DFT results

1. Na7AgPd4Te7Se (space group Cm): r2SCAN+rVV10 calculated band-gap energy 0.41 eV
2. tetragonal C1 O2 (space group I-42d, #122): HSE06 calculated band-gap energy 9.87 eV
3. monoclinic Al1 O4 P1 (space group P2, #3): DD-RSH-CAM calculated band-gap energy 7.72 eV; vs experiment: Al1 O4 P1 (phase not stated): optical gap = 8.1 eV
4. tetragonal Fe2 Nb1 Sb1 (space group P-4m2, #115): r2SCAN+rVV10 calculated band-gap energy 0.00 eV
5. triclinic Cu2 O7 P2 (space group P-1, #2): HSE06 calculated band-gap energy 4.01 eV
6. Th3Zr2Sb2S (space group P4/mmm): r2SCAN calculated band-gap energy 0.00 eV
7. Cs4Pb8Sn (space group I4mm), start: r²SCAN: GW (G₀W₀@r2SCAN) calculated band-gap energy 1.32 eV
8. CrGeI4 (space group P2/m): r2SCAN+rVV10 calculated band-gap energy 0.39 eV
9. LiBe4H5(BH4)4 (space group I4): r2SCAN calculated band-gap energy 5.68 eV
10. BiAsS3 (space group P21/c): r2SCAN+rVV10 calculated band-gap energy 1.59 eV
11. monoclinic S1 Se2 (space group C2, #5): HSE06 calculated band-gap energy 2.05 eV
12. monoclinic Ag1 O5 Ti1 V1 (space group C2/m, #12): r2SCAN calculated band-gap energy 1.50 eV
13. triclinic Fe2(S2)(SO4)2·22H2O (space group P-1, #2): r2SCAN+rVV10 calculated band-gap energy 1.06 eV
14. cubic Co1 O2 (space group Pa-3, #205): r2SCAN+U calculated band-gap energy 2.29 eV
15. cubic Ag1 F3 Rb1 (space group Pm-3m, #221): r2SCAN calculated band-gap energy 0.00 eV
16. orthorhombic Al1 F7 Pb1 (space group Imma, #74): HSE06 calculated band-gap energy 5.46 eV
17. SrCu3O4 (space group Cmmm): r2SCAN+U calculated band-gap energy 1.39 eV
18. Cu5InO4 (space group P-3m1): r2SCAN calculated band-gap energy 0.00 eV
19. trigonal Al2 N3 Sc1 (space group P3m1, #156): r2SCAN calculated band-gap energy 0.00 eV
20. monoclinic Au1 Ba1 Se3 Y1 (space group P21/m, #11): HSE06 calculated band-gap energy 1.21 eV
21. triclinic As1 Cd3 Cr8 In1 S12 Se3 (space group P1, #1): HSE06 calculated band-gap energy 1.37 eV
22. monoclinic Co2 Hf1 O6 Zn1 (space group C2, #5): r2SCAN+U calculated band-gap energy 2.03 eV
23. monoclinic Lu1 N5 W1 Zn3 (space group P21, #4): r2SCAN calculated band-gap energy 2.96 eV
24. Y2TiN2 (space group C2): r2SCAN calculated band-gap energy 0.00 eV